DFT results

harmonic transition-state theory on r2SCAN+rVV10//rev-vdW-DF2 gives the decomposition of surface-bound RhF6 to surface-bound RhF5 and F on Rh(111) with 5.0 coadsorbed C2H5 per nm² (1.01 nm² cell) (remark: the same calculation in rev-vdW-DF2 missed its lab check on clean surfaces' barriers; the energy of spin polarization is rev-vdW-DF2's; the slab's lower magnetic state isn't used; may be too fast, as any rise to the separated fragments isn't counted) a log10 of the forward rate constant in s⁻¹ (200 °C) of 2.2, a log10 of the forward rate constant in s⁻¹ (300 °C) of 4.2 and a log10 of the forward rate constant in s⁻¹ (400 °C) of 5.6.